Calculated properties

PBEsol ΔSCF on r2SCAN+rVV10 geometries gives an N atom (bonded to 2 C and Si) of intact adsorbed SiMe(NMe2)3 on bare Cu(111) (coverage 1.14 per nm²) (remark: its lab check passed, but had no case like this; the hole is probably overscreened in this small cell; a charge-transfer final state, so the main line may lie higher) a N 1s core-level binding energy (CLBE, Fermi-level reference, aligned to one measured peak) of 399.91 eV.
r2SCAN ΔSCF on r2SCAN+rVV10 geometries predicts that an N atom (in C8H26HfN4; bonded to H, 2 C and Hf) of reacted Hf(NMe2)4 (turned into C8H26HfN4 (with H2 from the slab, on O)) on hydroxylated monoclinic ZrO2(001), with 7.5 bridging OH per nm² (coverage 0.93 per nm²) (remark: its lab check passed, but had no case like this; other products may be lower) has a N 1s binding energy (referenced to the vacuum level of the adsorbate-free surface, calibrated to one measured line) of 405.28 eV.
HSE06 ΔSCF on r2SCAN+rVV10 geometries gives an N atom (bonded to 2 C and Hf; one of 2 alike) of intact adsorbed Hf(NEtMe)4 on clean Si(100)-p(2×2) with buckled dimers (coverage 0.42 × 10¹⁴ cm⁻²) (remark: its lab check passed, but had no case like this) a N 1s binding energy (referenced to the vacuum level of the adsorbate-free surface, calibrated to one measured line) of 402.97 eV.
HSE06 ΔSCF on r2SCAN+rVV10 geometries gives an N atom (in C4H12NSi; bonded to 2 C and Si, and to Al of the surface) of reacted SiMe3(NMe2) (split into C4H12NSi (on Al and O) and CH3 (on Al)) on clean amorphous Al2O3 (coverage 0.90 × 10¹⁴ cm⁻²) (remark: its lab check passed, but had no case like this; one small patch, and a learned potential made the glass; other products may be lower) a N 1s binding energy (referenced to the vacuum level of the adsorbate-free surface, calibrated to one measured line) of 405.24 eV.
r2SCAN ΔSCF on r2SCAN+rVV10 geometries predicts that an N atom (bonded to 2 C and Ta; N-C 1.45 Å, N-Ta 2.04 Å) of intact adsorbed Ta(NMe2)5 on monoclinic HfO2(-111) fluorinated to 18.3 F atoms/nm² (coverage 0.76 × 10¹⁴ cm⁻²) (remark: its lab check passed, but had no case like this; the surface is metastable, as it has a lower form; a bond of the surface opens) has a N 1s binding energy (referenced to the vacuum level of the adsorbate-free surface, calibrated to one measured line) of 405.85 eV.
HSE06 ΔSCF on r2SCAN+rVV10 geometries gives a surface N atom (bonded to H and Si, and to Si of the adsorbate; accepting an H bond from N, donating an H bond to N; level with the adsorbate-free surface's top heavy atom) beside the adsorbed product of the step N-SiH(NMe2)2* + H → N-SiH(NMe2)* + HNMe2 (earlier: SiH(NMe2)3 binds at N-H and loses NMe2 as HNMe2) on β-Si3N4(0001) with 6.0 NH2 and 6.0 NH per nm² (coverage 0.67 per nm²) (remark: its lab check passed, but had no case like this; the product may have lower forms) a N 1s binding energy (referenced to the vacuum level of the adsorbate-free surface, calibrated to one measured line) of 401.34 eV and a ΔEB(N 1s) relative to the substrate line of 0.90 eV.
r2SCAN ΔSCF gives an N atom (bonded to 1 Hf at 2.15 Å and 4 Ta at 2.26 to 2.32 Å; 2.7 Å from the defect's centre; 1.0 Å outside the electrode's outer plane) at interstitial H (1.8 Å into the monoclinic HfO2(001) from the electrode's outer plane) in a stack of m-HfO2(001) between two TaN(001) contacts (remark: atoms' shifts narrowly missed their lab check; one small model of the interface; the stack has a lower, rebuilt form) a N 1s XPS peak position in binding energy (EF = 0, calibrated to one measured peak) of 397.46 eV and a N 1s core-level shift relative to the mean binding energy inside the defect-free electrode of -0.25 eV.
HSE06 ΔSCF on r2SCAN+rVV10 geometries gives an N atom (in a molecule with no bond to the surface; bonded to 2 C and Zr; one of 4 alike) of intact adsorbed Zr(NMe2)4 on α-cristobalite SiO2(101) surface with 4.9 single silanol groups per nm² (coverage 0.61 × 10¹⁴ cm⁻²) (remark: its lab check passed, but had no case like this; at best metastable, as a reacted form is lower) a N 1s binding energy (referenced to the vacuum level of the adsorbate-free surface, calibrated to one measured line) of 403.57 eV.